DFT results

Formula, Symmetry, System, Method, Remark, Maximum zone-center phonon frequency (no LO-TO splitting) [cm-1]
Al₂Se₅, "I4/m, #87", -, PBEsol+D3(BJ)-ATM, without LO-TO splitting, 406
ordered In₀.₂₅Ga₀.₅Al₀.₂₅Sb, "P4̄2m, #111", +2% biaxial strain in the (001) plane, r2SCAN, without LO-TO splitting, 299
Pb₃SnSe₄, "R3̄m, #166", -2% biaxial strain in the (0001) plane, LDA, without LO-TO splitting, 165
MnCo₃, "Pm3̄m, #221", -, r2SCAN, without LO-TO splitting, 309
LiHfRhGe, F-43m, -, PBEsol, without LO-TO splitting, 409
GeSi₅, "I4̄m2, #119", at 1 GPa, r2SCAN, without LO-TO splitting, 511
Sr₂BiSbO₆, "R3̄, #148", -, PBEsol+U+D3(BJ), without LO-TO splitting, 674
SnGeSi, "P3m1, #156", -, GFN1-xTB (tight binding), without LO-TO splitting, 438
SrCdSSe, R3m, -, r2SCAN, without LO-TO splitting, 223
rubidium niobate (RbNbO₃), "P4mm, #99", on the lattice of KNbO3, PBEsol, without LO-TO splitting, 575
In₅Ga₂P₅As₂, "R3m, #160", at 1 GPa, r2SCAN, without LO-TO splitting, 372
Ni₃Sn, "I4/mmm, #139", -, r2SCAN, without LO-TO splitting, 260